Computed values

NH$_2$- and NH-bearing amorphous Si$_3$N$_4$ in reconstructed form, with HCl added at 3.4 per nm², recoil ejection of SiCl(NH2) from the surface, one run with SiCl(NH$_2$) recoiling as a unit at an initial 17.62 eV along the outward normal, bound to the surface by 2 Si–N bonds, its Si starting 1.89 Å below the uppermost atom, 1.16 nm² supercell at 0 K | r2SCAN molecular dynamics (remark: a learned potential made the glass) | maximum displacement magnitude among slab atoms when the SiCl(NH$_2$) has just cleared the surface 2.16 Å
sapphire (aluminium oxide), Mg–Hf complex (Mg$_{\mathrm{Al}}$–Hf$_{\mathrm{Al}}$), charge +1, spin 1/2, about C1 symmetry, nucleus: O with 3 Al at 1.86 to 1.95 Å and 1 Mg at 2.10 Å, 2.71 Å from the atom with the most spin | DD-PBE0 on HSE06 geometries | isotropic hyperfine parameter a for ¹⁷O -3.23 MHz | uniaxial hyperfine constant b of the oxygen-17 nucleus (A∥ = a + 2b) -3.70 MHz | ¹⁷O nuclear quadrupole coupling e²Qq/h 2.95 MHz | local spin population from Voronoi analysis 0.019 electrons
ordered Hf$_{0.5}$Zr$_{0.5}$O$_2$ (space group Pc, no. 7), Y dopant on a Hf site (Y$_{\mathrm{Hf}}$), polar orthorhombic phase, Hf and Zr in alternate (001) planes, charge +1, spin 1, about C1 symmetry, nucleus: O with 2 Zr at 2.06 to 2.36 Å, 1 Hf at 2.17 Å and 1 O at 2.29 Å, 2.8 Å from the atom with the most spin | r2SCAN on HSE06 geometries (remark: a lower, rearranged state exists; the defect's images may have set the spin's place) | ¹⁷O nuclear quadrupole coupling e²Qq/h -6.45 MHz | local spin population from Voronoi analysis 0.399 electrons
As dangling bond (backed by two Ga) with added SH near the interface of Al2O3 on As-terminated GaAs(001), top interface Al$_2$O$_3$/GaAs(001) with As termination, no. 1, 0.7 Å on the GaAs side | TASK (remark: one site in one model; one charge is only metastable; a lower structure may be missing; the passivant also bonds to other atoms; the passivant doesn't stay bonded at the defect; the defect moves or rebonds away from this site; the same calculation in HSE06 missed its lab check) | ε(+2/0) − E$_{VBM}$, GaAs -0.57 eV
ordered Mg$_{0.75}$Cd$_{0.25}$Te (space group P$\bar{4}$3m, no. 215), Au interstitial defect (Au$_{\mathrm{i}}$), ordered alloy | DD-RSH-CAM | minimum Au–Te interatomic distance in charge state +1 2.73 Å
SiO$_2$ on Si$_{0.75}$Ge$_{0.25}$(110) coherently strained to Si, Si dangling bond (backed by three Si, a centre of the Pb family) near the interface, 0.9 Å into the Si0.75Ge0.25 from interface 1, total charge 0, reaction: Si-H → bare Si + H in a nearby bond | r2SCAN + harmonic transition-state theory (remark: one path at one site in one model; only H's modes are counted; no tunnelling; the same calculation in HSE06 missed its lab check) | k$_f$,H/k$_f$,D at 125 °C 1.9 | k$_f$,H/k$_f$,D at 400 °C 1.6 | KIE (k$_H$/k$_D$) of the reverse reaction at 125 °C 1.8 | KIE (k$_H$/k$_D$) of the reverse reaction at 400 °C 1.6
4H-silicon carbide, P–As complex (P$_{\mathrm{Si}}$–As$_{\mathrm{Si}}$), 4H polytype, charge 0, Cs symmetry, atom: the defect's P, with 4 C as neighbours | r2SCAN meta-GGA (remark: the structure may be metastable in r2SCAN) | highest single-atom vibrational wavenumber with all other atoms frozen 604 1/cm | second-highest vibrational wavenumber from the single-atom partial Hessian (all other atoms frozen) 519 1/cm | lowest principal Einstein frequency of the atom with the rest of the lattice held fixed 422 1/cm
clean wurtzite ZnO(10$\bar{1}$0), surface Zn atom (bonded to 4 O, and to Ti of the adsorbate; 1.4 Å below the adsorbate-free surface's top heavy atom) beside the adsorbed product of the step Ti(OiPr)4 → Ti(OiPr)3* + OiPr*, areal coverage of 0.75 per square nanometer | r2SCAN ΔSCF on r2SCAN+rVV10 geometries (remark: its lab check passed, but had no case like this; its calibration, in a metal, may not carry over; the product may have lower forms) | Zn 2p3/2 binding energy (referenced to the vacuum level of the adsorbate-free surface, calibrated to one measured line) 1026.80 eV
the aqueous cleavage of the Ti-O bond of TiF3-OSi(OH)3 (a cluster model of a silicate of Ti) by water, 3 further explicit waters, in pure water, hydrolysis | LC-ωPBE-D3(BJ)/SMD//B3LYP-D4 (remark: this method missed its lab check; rough, as its top isn't a saddle; the metal has fewer neighbors than in many solids, so may react far more easily than its film; the metal may hold too few waters; ωB97M-V's barriers on metals are below measured ones; forms with a further bridge, which can be much lower, were left out) | effective activation Gibbs energy at 25 °C (maximum rise above the lowest preceding minimum, reactants included) 35.6 kJ mol⁻¹ | lg(k/s⁻¹) per bond from Eyring theory in pure H2O at 25 °C 6.6
amorphous In-Ga-Zn oxide (In:Ga:Zn = 1:2:1), In atom (bonded to 5 O; to 6 O without the defect; 2.20 Å from the defect) at an O vacancy holding two H (charge +2; as one H on metal and a hydroxyl; the missing O was bonded to 2 In, 1 Ga and 1 Zn; nearest metals Zn at 2.0 Å, In at 2.2 Å, In at 2.3 Å, Ga at 2.5 Å and In at 3.4 Å) | r2SCAN meta-GGA (remark: not checked against measurements; a learned potential made the glass; without the cell's charged background, about 0.2 eV higher per unit of positive charge; with the core hole its sign may differ) | In 1s BE shift (initial state only) vs. mean In BE of the defect-free film 0.74 eV | initial-state ΔBE(In 1s) vs. the same atom without the defect 1.06 eV
Re(0001) + 1.0 Cl nm⁻² (terrace), etch step *ReO3 + *Cl → ReO3Cl(g) (the Re is an adatom, and takes Cl from the terrace), simulation cell with a 1.05 nm² cross-section parallel to the surface | r2SCAN+rVV10 (remark: not checked against measurements; a higher saddle may lie on the way; a lower path may exist; the products lie above the transition state; the saddle covers only part of the step) | activation energy barrier 0.85 eV | overall barrier including desorption (largest rise from any state to a later one) 4.53 eV
a-InGaO (In:Ga = 1:1), O atom (bonded to 2 In and 1 Ga; 2.95 Å from the defect) at an O vacancy (charge +2; the missing O was bonded to 3 In and 1 Ga; nearest metals In at 2.3 Å, Ga at 2.4 Å, In at 2.6 Å, In at 2.8 Å and In at 3.8 Å) | r2SCAN meta-GGA (remark: such values missed their lab check; a learned potential made the glass) | ¹⁷O quadrupole coupling constant (C_Q) 5.57 MHz | EFG asymmetry parameter η 0.58
titanium monocarbide (space group Fm$\bar{3}$m, no. 225), Y diffusion by exchange with a vacancy, Ti-site substitutional–vacancy pair, vacancy also on the Ti site | optB86b-vdW on r2SCAN geometries (remark: not checked against measurements; an upper bound; a lower path may be missing; activation energies built on it missed their lab check) | migration barrier in all three dimensions 5.37 eV | peak energy of the highest impurity–vacancy exchange step, measured from the most strongly bound impurity–vacancy pair 5.36 eV
aminated monoclinic HfO$_2$(001), with 3.8 bridging NH$_2$ and 3.8 bridging OH per nm², etch step *Hf + *OH + HF(g) → *Hf-F + H2O(g) (HF turning OH into H2O), simulation cell with a 1.06 nm² cross-section parallel to the surface | r2SCAN+rVV10 (remark: not checked against measurements; other bonds change too; the path doesn't form the gaseous product; the surface is metastable, as it has a lower form) | reverse activation energy from the adsorbed products 0.31 eV
near-interface oxygen vacancy in a-SiO$_2$/a-InGaZnO$_4$, structural model 2, 0.5 angstroms inside the InGaZnO$_4$ (amorphous) from interface 1 | HISS (remark: one site in one model; one charge is only metastable; includes a wider rearrangement of the stack; the carrier is trapped on other atoms nearby; the same calculation in HSE06 missed its lab check) | defect level (0/-1) above E$_V$ of a-InGaZnO$_4$ 5.07 eV
Bi_6 on single-layer WS$_2$, minimum-energy configuration found, non-reacted with the surface | r2SCAN+rVV10 (remark: this method missed its lab check) | energy gain per atom on clustering of isolated adatoms (positive if clustering is favourable) 1.81 eV | binding energy of one atom to the rest of the adsorbed cluster, relative to an isolated adatom (positive if bound) 2.22 eV | binding energy per atom relative to free atoms (positive = bound) 2.09 eV | splitting energy into 4-atom + 2-atom adsorbed clusters 1.40 eV | splitting energy into 3-atom + 3-atom adsorbed clusters 2.41 eV
interphase-boundary diffusion of Ar along coincidence-matched Rh(111)/Al-terminated α-Al$_2$O$_3$(0001), 3:1 coincidence cell, rotation angle 30°, Al$_2$O$_3$ strained by -2.2% and -2.2% | RPBE (remark: the same calculation in r2SCAN missed its lab check; an idealized interface; the cell's two interfaces act on each other across the thin layer) | ΔE$_{seg}$ (reference: most stable solute site in bulk Rh, negative = segregation favored) -2.71 eV
regular Si-Si bond with added H and F near the interface of SiO2 on Si(001) (model 2), 1.9 Å on the silicon side of interface no. 1 | r2SCAN meta-GGA (remark: one site in one model; not checked against measurements) | binding energy (positive if bound) relative to free H and F atoms, charge 0 before and after 7.41 eV | binding energy (positive if bound) relative to a free H atom and a free F atom (Fermi level at the VBM of Si) 7.41 eV | binding energy (positive if bound) relative to a free H atom and a free F atom (Fermi level at mid-gap of Si) 7.41 eV | binding energy (positive if bound) relative to a free H atom and a free F atom (Fermi level at the CBM of Si) 7.41 eV
cuprite (dicopper oxide), Cl dopant on an O site (Cl$_{\mathrm{O}}$), spin-polarized, total moment 0 μB at charge state +1 and 1 μB at charge state 0 | HSE06 + one-dimensional multiphonon theory (remark: it has rearranged away from the named sites; one charge is never the lowest (negative U); one vibration describes it poorly; such values missed their lab check badly, and real capture can be far faster) | direct multiphonon hole capture cross-section at 300 K, charge state 0 5.8e-20 cm² | direct multiphonon hole capture cross-section at 150 K, charge state 0 1.5e-20 cm² | direct multiphonon hole capture cross-section at 450 K, charge state 0 1.9e-19 cm² | direct multiphonon hole capture coefficient at 300 K for the defect in charge state 0 5e-13 cm³/s | local Arrhenius activation energy of the cross-section for capturing a hole at charge 0, near 300 K 0.07 eV
As on Ga's site with added H near the interface of Al2O3 on As-terminated In0.5Ga0.5As(001), top interface Al$_2$O$_3$/In$_{0.5}$Ga$_{0.5}$As(001) with As termination, no. 1, 2.3 Å on the In$_{0.5}$Ga$_{0.5}$As side | HSE06 hybrid DFT (remark: one site in one model; not checked against measurements) | defect passivation energy with a reservoir of H$_2$ molecules and a mid-gap Fermi level in In$_{0.5}$Ga$_{0.5}$As (negative for an exothermic reaction) -0.19 eV
a-InZnO (In:Zn = 1:3), Zn atom (neighbours O at 1.97, 1.98 and 2.00 Å; H at 1.61 Å; nearest metal Zn at 2.82 Å; 1.61 Å from the defect) at an O vacancy holding one H (charge +1; as H on metal; the missing O was bonded to 1 In and 3 Zn; nearest metals Zn at 1.7 Å, Zn at 2.2 Å, In at 2.2 Å, Zn at 2.5 Å and Zn at 3.2 Å) | LAK on r2SCAN geometries (remark: such values missed their lab check; a learned potential made the glass) | ⁶⁷Zn quadrupole coupling constant (C_Q) 20.9 MHz | EFG asymmetry parameter η 0.54
hafnon (hafnium orthosilicate), Y–B complex (Y$_{\mathrm{Hf}}$–B$_{\mathrm{Si}}$), most stable geometry for each charge state | HSE06 hybrid DFT (remark: the supercell may bias an open shell's anisotropy; not checked against measurements) | linear strain dependence of the formation energy under in-plane biaxial tension on (001), defect charge -1, Fermi level pinned at the valence band edge -51 meV/% | strain derivative of the defect formation energy for uniaxial stress along [100] (tensile strain positive), charge state -1, E$_F$ at the VBM, minimum over defect orientations -32 meV/% | maximum strain derivative of the defect formation energy over orientations, uniaxial tension along [100], charge state -1, Fermi level at the VBM -17 meV/%
reaction Cu(acac)2(g) + 3 O3(g) → Cu(s) + 2 CH3C(O)CHO(g) + 2 CH2CO(g) + 3 O2(g) + H2O(g), acac: acetylacetonate | ωB97M(2) with measured sublimation enthalpies (remark: the same calculation in ωB97M-V missed its lab check) | ΔH$_r$ at 298 K -7.53 eV
amorphous Ga-Zn oxide (Ga:Zn = 2:1), O atom (bonded to 2 Ga and 1 Zn; 3.22 Å from the defect) at interstitial H (charge -1; as a hydroxyl; nearest metals Ga at 2.4 Å, Zn at 2.5 Å, Zn at 3.1 Å, Ga at 3.1 Å and Zn at 3.2 Å) | r2SCAN meta-GGA (remark: such values missed their lab check; a learned potential made the glass; it may ionize in a larger cell; metals trap two of the electrons) | ¹⁷O quadrupole coupling constant (C_Q) 4.55 MHz | EFG asymmetry parameter η 0.71
monoclinic zirconium oxide (space group P2$_1$/c, no. 14), Ti dopant on a Zr site (Ti$_{\mathrm{Zr}}$), spin-polarized, total moment 1 μB at charge state -1 and 2 μB at charge state -2 | r2SCAN meta-GGA (remark: one charge would lose its carrier to a band; the host also self-traps holes; such values missed their lab check) | full width at half maximum of the emission band at 0 K for hole capture at charge -2 0.49 eV
a-InGaZnO$_4$ (cooling rate 270 K/ps), In atom (bonded to 5 O; 3.75 Å from the defect) at an O vacancy with one H 4.6 Å away (charge +1; as H on metal; the missing O was bonded to 1 In and 3 Zn; the metals nearest to the vacant site are Zn at 1.9 Å, Zn at 2.3 Å, In at 2.6 Å, Zn at 2.9 Å and Ga at 3.2 Å) | LAK on r2SCAN geometries (remark: such values missed their lab check, which had only other elements; a learned potential made the glass; includes a lasting rearrangement of the glass) | ¹¹⁵In quadrupolar coupling constant C_Q -190 MHz
a free-standing (001) film of 6 cation layers cut from antipolar orthorhombic (Pbca) HfO2, indexed on a 10.0 × 5.2 × 5.0 Å cell, bare, doped with 1 Ti for Hf per 52 Å² cell, dopants in the outermost cation layer | LDA on r2SCAN+rVV10 geometries (remark: not checked against measurements) | dopant solution energy (rutile TiO$_2$ consumed, monoclinic HfO$_2$ formed) -0.724 eV per Ti | dopant-induced shift in the vacuum-level step ΔE$_{vac}$ (dopant side minus far side) -0.50 eV
three-Ga-backed As dangling-bond trap near the HfO$_2$-on-GaAs(110) interface, 1.2 Å into the GaAs from interface 2, the lower (110) face of GaAs against HfO2, total charge 0, reaction: As• + NH3 → As-NH2 + H | RPBE (remark: one path at one site in one model; the released atom ends up bonded, not free; the climb out of an intermediate well exceeds this barrier; more than one step, with one saddle converged; not checked against measurements) | reverse barrier 0.34 eV
β-gallia, vacancy–Sn complex (V$_{\mathrm{O}}$–Sn$_{\mathrm{Ga}}$), Ga site of CN 6 (mean Ga–O 2.00 Å) plus O site of CN 4 (mean O–Ga 2.01 Å), net spin 1 μB at charge +2, 0 μB at charge +1, metastable at charges +2 and +1 | DD-r2SCAN (remark: one charge is never the lowest (negative U); the pair isn't bound at some charges; such values missed their lab check) | vertical photoluminescence energy for electron capture at charge +2 1.01 eV | vertical optical transition energy for electron ionization at q = +1 3.65 eV
Si(110):H (1 H per top Si), etch step (*Si)(*SiH)2Si• + NF3(g) → (*Si)(*SiH)2SiF + NF2(g) (the dangling bond taking F from NF3), computational cell spanning 1.25 nm² in the surface plane | transition-state theory on HSE06-D3(BJ)//r2SCAN+rVV10 (remark: this method missed its lab check on barriers; semilocal DFT tends to lower or remove radicals' barriers) | log10 of the rate of passage through the TS in s⁻¹ per free site from the gas-phase reactant at 1 Torr and 25 °C 0.0 | log10 of the rate of passage through the TS in s⁻¹ per free site from the gas-phase reactant at 1 Torr and 250 °C 1.4 | log10 of the rate of passage through the TS in s⁻¹ per free site from the gas-phase reactant at 1 Torr and 600 °C 2.4 | log10(k/s⁻¹) for barrier crossing from the adsorbed state at 25 °C 9.1
gaseous MgCp(SiMe3)⁺, doublet, cation of: (cyclopentadienyl)(trimethylsilyl)magnesium | ωB97X-D3(BJ) | Hirshfeld partial charge on magnesium 0.60 e | Hirshfeld charge of the cyclopentadienyl ligand -0.06 e | Hirshfeld group charge on the trimethylsilyl (TMS) ligand 0.46 e | spin population (Hirshfeld) of the magnesium atom 0.30 | Hirshfeld ρ$_{spin}$(Cp) 0.03 | Hirshfeld spin population on the trimethylsilyl ligand 0.67
Si$_2$H$_6$ on Si-terminated tetragonal WSi$_2$(112) with 14.5 preadsorbed F atoms per nm², 1.24 nm² of surface per periodic cell | rev-vdW-DF2 (remark: the surface itself rearranges; the layer rearranges into a lower form than its reference; the layer has a lower arrangement that the search missed; may include a further rebuilding of the surface) | adsorbate net charge from Bader charge analysis 0.04 e | adsorption-induced work function shift Δφ -0.05 eV | highest-frequency harmonic mode of the adsorbate 2173 1/cm